tetragonal Al4Au4Sr (I4/m)
functional: DFT (r2SCAN)
atomic volume: 20.7 Å³ per atom

cubic Ga7Cu3 (Im-3m)
functional: DFT (r2SCAN)
atomic volume: 15.8 Å³ per atom

Rb3La3PaS8 (R-3m)
functional: r2SCAN+rVV10
atomic volume: 31.9 Å³ per atom

tetragonal InVRu2 (P4/mmm)
functional: DFT (r2SCAN)
atomic volume: 14.9 Å³ per atom

Li2PtP (R3m)
functional: DFT (r2SCAN)
atomic volume: 14.7 Å³ per atom

rhombohedral Ti4PaS8 (R-3m)
functional: DFT (r2SCAN)
atomic volume: 20.0 Å³ per atom

monoclinic AcKCs2Cl6 (P21/c)
functional: r2SCAN+rVV10
atomic volume: 37.0 Å³ per atom

monoclinic PtBaSi (P21/c)
functional: DFT (r2SCAN)
atomic volume: 25.8 Å³ per atom

LaYCo10 (Pmmm)
functional: DFT (r2SCAN)
atomic volume: 14.3 Å³ per atom

Ag4Ni3Sb2O10 (C2/m)
functional: r2SCAN+U
atomic volume: 13.3 Å³ per atom

monoclinic UGa2NaI8 (P2/m)
functional: r2SCAN+U
atomic volume: 40.2 Å³ per atom

orthorhombic IrZr4N2 (Cmcm)
functional: DFT (r2SCAN)
atomic volume: 15.6 Å³ per atom